AlBiN2Sc4 (Amm2) by BEEF-vdW => calculated band gap 0.00 eV
Al2NiPt5 (I4/mmm) by HSE06 => calculated band gap 0.00 eV
(11-20) Ba8IrSr6 surface (R-3), slab thickness = 11.4 Å by HSE06 => calculated band gap 0.00 eV
CsAlTe2 (C2/c) by HSE06 => calculated band gap 2.83 eV
Al7AsP4Sb2 (P1) by PBEsol => calculated band gap 1.14 eV
Pb2CdSe3 (P-3m1), (10-10) surface, 3.6 Å film by HSE12 => calculated band gap 1.44 eV
ordered BaAs2.5P0.5 (Cm) by HSE06 => calculated band gap 1.00 eV
(101) TiV3 surface (P4/nmm), slab thickness = 8.7 Å by HSE06 => calculated band gap 0.00 eV